{"compound": "Ba-Zn-Sn compound BaZn2Sn2", "space_group": "P4/nmm", "system": "(001) surface, Ba termination above Sn", "method": "r2SCAN", "electron work function [eV]": 2.03}
{"compound": "alpha-Al2O3", "space_group": "R-3c", "system": "Ga on Al's site next to Zn on Al's site", "method": "HSE06", "Eb (positive if bound) for EF at the VBM [eV]": -0.12, "Eb (positive if bound) for EF at midgap [eV]": 0.01, "Eb (positive if bound) for neutral defects [eV]": 0.01}
{"compound": "Ca2Fe3O8", "space_group": "P-1", "system": "(010) surface, ending in O over O and Fe, from the bulk band edges", "method": "r²SCAN+U", "valence band maximum below the vacuum level [eV]": 5.82}
{"compound": "Cu6SnWSe8 (copper tin tungsten selenide)", "space_group": "F-43m", "system": "H interstitial defect (H_i)", "method": "r²SCAN with HSE06 band edges", "ε(+1/−1) − Ev [eV]": 0.91, "Ec − ε(+1/−1) [eV]": 0.14}
{"compound": "BiTeS", "space_group": "C2/m", "system": "(001) surface, ending in Bi over TeS", "method": "r²SCAN+rVV10", "surface energy σ [J m-2]": 0.29}
{"compound": "Ba5B4O10F2(100) surface", "space_group": "C2/c", "system": "half a plane of Ba termination above O", "method": "r2SCAN", "vertical relaxation of surface barium (negative towards the centre of the slab) [Å]": -0.19}
{"compound": "CuMg2O3", "space_group": "C2/m", "system": "(20-1) surface, ending in O over Mg", "method": "r2SCAN", "energy of the lowest unoccupied surface state below the CBM [eV]": 0.39, "direction-averaged surface stress (tensile positive) [N/m]": 4.5}
{"compound": "MgCu2SiSeS3", "space_group": "Cm", "system": "F atom occupying a S lattice site (FS), Wyck. 2a, frac. coords. 0.89 0 0.73, most defect-favoring growth limit", "method": "r²SCAN with HSE06 band edges", "E_form (EF at midgap) [eV]": 2.23}
{"compound": "La3ZnAlS7 (lanthanum zinc aluminum sulfide)", "space_group": "P6_3", "system": "(11-20) surface, La termination above S", "method": "r2SCAN", "vertical relaxation of surface lanthanum (negative towards the centre of the slab) [Å]": -0.41}
{"compound": "Na3HoCl6 (sodium holmium chloride)", "space_group": "P2_1/c", "system": "(10-1) surface, Cl termination above Cl, from the bulk band edges", "method": "HSE06", "remark": "4f levels left out", "electron affinity χ [eV]": 2.04}
{"compound": "La6C2N", "space_group": "C2/m", "method": "r²SCAN+rVV10", "E_f [eV per atom]": -0.50}
{"compound": "VAs", "space_group": "Cmcm", "method": "r2SCAN", "magnetic moment per atom [μB/atom]": 0.00}